First-principles data

the first-order saddle point for water cleavage of the Hf-O bond of Hf(OH)3-OHf(OH)3 (a cluster model of HfO2) in the aqueous phase (1 further explicit water, in pure water, hydrolysis; at this point: Hf-O breaks) was studied in ωB97M-V/SMD//B3LYP-D4, where its Wiberg bond order between the central Hf and the leaving O equals 0.06, its intrinsic atomic orbital partial charge on the central hafnium atom equals 1.86 e and its leaving-oxygen IAO charge equals -0.85 e.

Within ωB97M-V/SMD//B3LYP-D4, the intermediate state in Hf-O bond cleavage by HF(aq) in HfO2 modeled as the cluster HfF3-OHf(OH)3 (3 further explicit waters, etchant at 1 mol/L, a path on which the metal first binds the new group; at this point: with the bond whole and a new group other than water on the metal) is found to have a Wiberg bond order between the central Hf and the leaving O of 0.48, an intrinsic atomic orbital partial charge on the central hafnium atom of 1.89 e and a leaving-oxygen IAO charge of -0.82 e.